{"formula": "Si2=N• dangling bond near the Si₃N₄/polar GaN interfaces", "case": "3.3 Å into the amorphous Si3N4 from interface 2, the N face, (000-1), of GaN against Si3N4, total charge 0, reaction: N• + H2 → N-H + H", "xc": "HSE06 hybrid DFT", "remark": "one path at one site in one model; the released atom ends up bonded, not free; more than one step, with one saddle converged; not checked against measurements", "forward reaction barrier [eV]": 0.38}
{"formula": "triply O-backbonded Si dangling bond near the interface of nitrogen-incorporated SiO₂ on Si(110)", "case": "6.1 Å into the amorphous SiO2 from interface 1, total charge 0, reaction: Si• + H2 → Si-H + H", "xc": "r²SCAN+rVV10", "remark": "one path at one site in one model; the same calculation in HSE06 missed its lab check", "forward reaction barrier [eV]": 0.46, "activation energy for the reverse reaction, Ea,r [eV]": 0.07, "ΔE = E_final − E_initial [eV]": 0.39}
{"formula": "near-interface N-Ga3 dangling bond for Al2O3 on GaN(0001)", "case": "1.1 Å into the GaN from interface 2, the N face, (000-1), of GaN against Al2O3, total charge +1, reaction: among the atoms of N-H + H on an anion, a step that breaks N-H and O-H and forms N-H, Al-O and O-H", "xc": "HISS", "remark": "one path at one site in one model; a more direct path may be much lower; the reactants have a lower arrangement; not checked against measurements", "forward reaction barrier [eV]": 1.03}
{"formula": "N vacancy in the near-interface region of Si₃N₄ on polar-face Al₀.₂₅Ga₀.₇₅N", "case": "3.4 Å into the amorphous Si3N4 from interface 1, the metal face, (0001), of Al0.25Ga0.75N against Si3N4, total charge +2, reaction: H in the N vacancy → the vacancy + H on a nearby anion", "xc": "r2SCAN meta-GGA", "remark": "one path at one site in one model; not checked against measurements", "forward reaction barrier [eV]": 1.47, "activation energy for the reverse reaction, Ea,r [eV]": 1.79, "ΔE = E_final − E_initial [eV]": -0.33}
{"formula": "O vacancy near the amorphous Al₂O₃/β-Ga₂O₃(2̄01) interface", "case": "1.1 Å into the amorphous Al2O3 from interface 1, total charge +1, reaction: H in the O vacancy → the vacancy + H on a nearby anion", "xc": "r2SCAN meta-GGA", "remark": "one path at one site in one model; not checked against measurements", "forward reaction barrier [eV]": 2.19}
{"formula": "a C dangling bond (backed by three Si) near the interface of SiO2 on the polar faces of 4H-SiC (model 3)", "case": "0.8 Å into the 4H-SiC from interface 2, the C face, (000-1), of 4H-SiC against SiO2, total charge 0, reaction: C• + H2 → C-H + H", "xc": "LC-ωPBE", "remark": "one path at one site in one model; the same calculation in HSE06 missed its lab check", "forward reaction barrier [eV]": 0.67, "activation energy for the reverse reaction, Ea,r [eV]": 0.70, "ΔE = E_final − E_initial [eV]": -0.04}
{"formula": "threefold-coordinated Si atom bonded to two O and one Si near the interface of SiO₂ on Si₀.₇₅Ge₀.₂₅(110) strained to the in-plane lattice constant of Si", "case": "1.4 Å into the amorphous SiO2 from interface 1, total charge 0, reaction: Si-H + H2O → Si-OH + H2", "xc": "HISS", "remark": "one path at one site in one model; not checked against measurements", "forward reaction barrier [eV]": 1.88}
{"formula": "a regular Hf-O bond near the interface of amorphous HfO2 on amorphous Al2O3", "case": "1.3 Å into the amorphous HfO2 from interface 1, total charge 0, reaction: Hf-O + H2 → Hf-H + H-O", "xc": "r2SCAN meta-GGA", "remark": "one path at one site in one model; the bonds that change differ from those named; not checked against measurements", "forward reaction barrier [eV]": 0.13, "activation energy for the reverse reaction, Ea,r [eV]": 0.76, "ΔE = E_final − E_initial [eV]": -0.63}